Simulation summary

zinc-blende BP, Hf_B defect, charge state +1, off-center Hf, free-carrier scattering neglected, defect concentration 1×10²⁰ cm⁻³, 300 K, RTA by r²SCAN + T-matrix and Boltzmann transport (remark: this method missed its lab check on dopants that give free carriers) -> phonon frequency at 50% cumulative lattice thermal conductivity 6.0 THz, MFP below which phonons contribute 50% of the lattice thermal conductivity 61 nm
3C-SiC, La_Si defect, neutral charge state, 1 unpaired electron, defect concentration 1 × 10²⁰ cm⁻³, T = 300 K, RTA by PBEsol (partly with r²SCAN force constants) + T-matrix and Boltzmann transport (remark: the same calculation in r2SCAN missed its lab check; leaves out scattering by the defect's spin or reorientation; may not be converged in the phonon mesh; from a small supercell, whose images affect the defect strongly; sensitive to a small gap between the defect's levels) -> phonon frequency at 50% cumulative lattice thermal conductivity 7.7 THz, MFP below which phonons contribute 50% of the lattice thermal conductivity 56 nm
InP, Au_In defect, defect charge -2, conc. 1E20 cm-3, temp. 300 K, relaxation-time approx., w/o free-carrier scattering by HSE06 (partly with r²SCAN force constants) + T-matrix and Boltzmann transport (remark: the same calculation in r2SCAN missed its lab check on dopants that give free carriers; the defect's scattering is probably a little low) -> phonon frequency at 50% cumulative lattice thermal conductivity 1.2 THz, MFP below which phonons contribute 50% of the lattice thermal conductivity 280 nm
bixbyite In₂O₃ in Ia-3, Ga_In defect, In site with S₆ symmetry, charge state +2, free-carrier scattering neglected, defect concentration 1 × 10²⁰ cm⁻³, at 300 K, within the RTA by PBEsol (partly with r²SCAN force constants) + T-matrix and Boltzmann transport (remark: the same calculation in r2SCAN missed its lab check on dopants that give free carriers; the defect's scattering is probably a little low; rough, as an atom is too loosely held to be harmonic) -> phonon frequency at 50% cumulative lattice thermal conductivity 1.1 THz, MFP below which phonons contribute 50% of the lattice thermal conductivity 170 nm
Si, Y_Si defect, charge state -1, off-center Y, free-carrier scattering neglected, defect concentration 1×10²⁰ cm⁻³, 300 K, RTA by HSE06 (partly with r²SCAN force constants) + T-matrix and Boltzmann transport (remark: the same calculation in r2SCAN missed its lab check on dopants that give free carriers; from a small supercell, whose images affect the defect strongly; rough, as an atom is too loosely held to be harmonic) -> phonon frequency at 50% cumulative lattice thermal conductivity 2.1 THz, MFP below which phonons contribute 50% of the lattice thermal conductivity 160 nm
ZnInGaO$_4$ (IGZO) in R3m, B on the Zn site, ordered model, q = +1, n$_{def}$ = 1×10²⁰ cm⁻³, T = 300 K, BTE-RTA without phonon-carrier scattering by PBEsol (partly with r²SCAN force constants) + T-matrix and Boltzmann transport (remark: the same calculation in r2SCAN missed its lab check on dopants that give free carriers; the defect's scattering is probably a little low; the real, disordered material conducts heat much less well) -> phonon frequency at 50% cumulative lattice thermal conductivity 1.3 THz, MFP below which phonons contribute 50% of the lattice thermal conductivity 280 nm
Ge, Siᵢ defect, neutral defects, 1 × 10²⁰ cm⁻³, 300 K, RTA by PBEsol (partly with r²SCAN force constants) + T-matrix and Boltzmann transport (remark: the same calculation in r2SCAN missed its lab check; from a small supercell, whose images affect the defect strongly; the host's gap nearly or wholly closes in this functional) -> phonon frequency at 50% cumulative lattice thermal conductivity 0.84 THz, MFP below which phonons contribute 50% of the lattice thermal conductivity 1000 nm
BN in F-43m, interstitial F, charge -1, no free-carrier scattering, 1e20 defects/cm³, 300 K, relaxation-time approximation by PBEsol (partly with r²SCAN force constants) + T-matrix and Boltzmann transport (remark: the same calculation in r2SCAN missed its lab check on dopants that give free carriers; the defect's scattering is probably a little low) -> phonon frequency at 50% cumulative lattice thermal conductivity 5.9 THz, MFP below which phonons contribute 50% of the lattice thermal conductivity 510 nm
AlSb in F-43m, Sn on Al's site, charge +1, no free-carrier scattering, 1e20 defects/cm³, 300 K, relaxation-time approximation by PBEsol (partly with r²SCAN force constants) + T-matrix and Boltzmann transport (remark: the same calculation in r2SCAN missed its lab check on dopants that give free carriers; the defect's scattering is probably a little low) -> phonon frequency at 50% cumulative lattice thermal conductivity 1.1 THz, MFP below which phonons contribute 50% of the lattice thermal conductivity 370 nm
α-Al₂O₃ in R-3c, Rh_Al defect, neutral defects, 1 × 10²⁰ cm⁻³, 300 K, RTA by PBEsol (partly with r²SCAN force constants) + T-matrix and Boltzmann transport (remark: the same calculation in r2SCAN missed its lab check) -> phonon frequency at 50% cumulative lattice thermal conductivity 4.2 THz, MFP below which phonons contribute 50% of the lattice thermal conductivity 44 nm
MgO, La_Mg defect, defect charge +1, conc. 1E20 cm-3, temp. 300 K, relaxation-time approx., w/o free-carrier scattering by PBEsol (partly with r²SCAN force constants) + T-matrix and Boltzmann transport (remark: the same calculation in r2SCAN missed its lab check on dopants that give free carriers; the defect's scattering is probably a little low) -> phonon frequency at 50% cumulative lattice thermal conductivity 6.2 THz, MFP below which phonons contribute 50% of the lattice thermal conductivity 19 nm
zinc-blende InAs in F-43m, vacancy on As's site, charge +3, no free-carrier scattering, 1e20 defects/cm³, 300 K, relaxation-time approximation by HSE06 (partly with r²SCAN force constants) + T-matrix and Boltzmann transport (remark: the same calculation in r2SCAN missed its lab check on dopants that give free carriers; the defect's scattering is probably a little low; a lower structure may have been missed; this charge state may not be the stable one) -> phonon frequency at 50% cumulative lattice thermal conductivity 0.74 THz, MFP below which phonons contribute 50% of the lattice thermal conductivity 300 nm
GaAs, Znᵢ defect, defect charge +2, conc. 1E20 cm-3, temp. 300 K, relaxation-time approx., w/o free-carrier scattering by PBEsol (partly with r²SCAN force constants) + T-matrix and Boltzmann transport (remark: the same calculation in r2SCAN missed its lab check on dopants that give free carriers; the defect's scattering is probably a little low) -> phonon frequency at 50% cumulative lattice thermal conductivity 1.2 THz, MFP below which phonons contribute 50% of the lattice thermal conductivity 270 nm
diamond (C), Ce_C defect, neutral defects, 1 × 10²⁰ cm⁻³, 300 K, RTA by PBEsol (partly with r²SCAN force constants) + T-matrix and Boltzmann transport (remark: the same calculation in r2SCAN missed its lab check; from a small supercell, whose images affect the defect strongly) -> phonon frequency at 50% cumulative lattice thermal conductivity 12 THz, MFP below which phonons contribute 50% of the lattice thermal conductivity 120 nm
cassiterite (SnO₂), Nb_Sn defect, defect charge +1, conc. 1E20 cm-3, temp. 300 K, relaxation-time approx., w/o free-carrier scattering by PBEsol (partly with r²SCAN force constants) + T-matrix and Boltzmann transport (remark: the same calculation in r2SCAN missed its lab check on dopants that give free carriers; the defect's scattering is probably a little low; the change in the bonds probably reaches beyond the atoms calculated) -> phonon frequency at 50% cumulative lattice thermal conductivity 2.9 THz, MFP below which phonons contribute 50% of the lattice thermal conductivity 64 nm
zinc-blende Ge₀.₅Si₀.₅, C_Ge defect, single-mode relaxation time approximation, ordered lattice, neutral defects, n_def = 1e20 cm⁻³, T = 300 K by HSE06 (partly with r²SCAN force constants) + T-matrix and Boltzmann transport (remark: the same calculation in r2SCAN missed its lab check; the real, disordered material conducts heat much less well) -> phonon frequency at 50% cumulative lattice thermal conductivity 1.7 THz, MFP below which phonons contribute 50% of the lattice thermal conductivity 960 nm
c-BAs, Cᵢ defect, net charge +1, 1 unpaired e⁻, 1E20 defects/cc, temperature 300 K, relaxation-time approx., free-carrier scattering omitted by r²SCAN + T-matrix and Boltzmann transport (remark: this method missed its lab check on dopants that give free carriers; leaves out scattering by the defect's spin or reorientation) -> phonon frequency at 50% cumulative lattice thermal conductivity 4.0 THz, MFP below which phonons contribute 50% of the lattice thermal conductivity 160 nm
wurtzite ZnO in P63mc, Ti on Zn's site, charge +2, no free-carrier scattering, 1e20 defects/cm³, 300 K, relaxation-time approximation by PBEsol (partly with r²SCAN force constants) + T-matrix and Boltzmann transport (remark: the same calculation in r2SCAN missed its lab check on dopants that give free carriers; the defect's scattering is probably a little low) -> phonon frequency at 50% cumulative lattice thermal conductivity 1.8 THz, MFP below which phonons contribute 50% of the lattice thermal conductivity 140 nm
monoclinic ZrO₂, Sb_Zr defect, defect charge +1, conc. 1E20 cm-3, temp. 300 K, relaxation-time approx., w/o free-carrier scattering by r²SCAN + T-matrix and Boltzmann transport (remark: this method missed its lab check on dopants that give free carriers; the defect's scattering is probably a little low; the host's anharmonic force constants fit less well than usual) -> phonon frequency at 50% cumulative lattice thermal conductivity 3.1 THz, MFP below which phonons contribute 50% of the lattice thermal conductivity 17 nm
AlN, Pd_Al defect, charge state 0, 3 unpaired spins, defect concentration 1e20 cm⁻³, at 300 K in the relaxation time approximation by PBEsol (partly with r²SCAN force constants) + T-matrix and Boltzmann transport (remark: the same calculation in r2SCAN missed its lab check; leaves out scattering by the defect's spin or reorientation) -> phonon frequency at 50% cumulative lattice thermal conductivity 6.0 THz, MFP below which phonons contribute 50% of the lattice thermal conductivity 66 nm
alpha-Ga₂O₃, C_O defect, q = +4, C relaxed off-site to a vacancy–interstitial-like geometry, no electron–phonon scattering, defect density 1e20 cm⁻³, T = 300 K, relaxation time approximation by PBEsol (partly with r²SCAN force constants) + T-matrix and Boltzmann transport (remark: the same calculation in r2SCAN missed its lab check on dopants that give free carriers; the defect's scattering is probably a little low) -> phonon frequency at 50% cumulative lattice thermal conductivity 2.1 THz, MFP below which phonons contribute 50% of the lattice thermal conductivity 39 nm
zinc-blende GaP in F-43m, interstitial H, charge -1, no free-carrier scattering, 1e20 defects/cm³, 300 K, relaxation-time approximation by HSE06 (partly with r²SCAN force constants) + T-matrix and Boltzmann transport (remark: the same calculation in r2SCAN missed its lab check on dopants that give free carriers; the defect's scattering is probably a little low; may not be converged in the phonon mesh) -> phonon frequency at 50% cumulative lattice thermal conductivity 1.4 THz, MFP below which phonons contribute 50% of the lattice thermal conductivity 560 nm
tetragonal GeO₂, Al_Ge defect, defect charge -1, conc. 1E20 cm-3, temp. 300 K, relaxation-time approx., w/o free-carrier scattering by HSE06 (partly with r²SCAN force constants) + T-matrix and Boltzmann transport (remark: the same calculation in r2SCAN missed its lab check on dopants that give free carriers; the defect's scattering is probably a little low) -> phonon frequency at 50% cumulative lattice thermal conductivity 3.9 THz, MFP below which phonons contribute 50% of the lattice thermal conductivity 73 nm
bromellite (BeO), In_Be defect, defect charge -1, conc. 1E20 cm-3, temp. 300 K, relaxation-time approx., w/o free-carrier scattering by HSE06 (partly with r²SCAN force constants) + T-matrix and Boltzmann transport (remark: the same calculation in r2SCAN missed its lab check on dopants that give free carriers; the defect's scattering is probably a little low; from a small supercell, whose images affect the defect strongly) -> phonon frequency at 50% cumulative lattice thermal conductivity 9.6 THz, MFP below which phonons contribute 50% of the lattice thermal conductivity 28 nm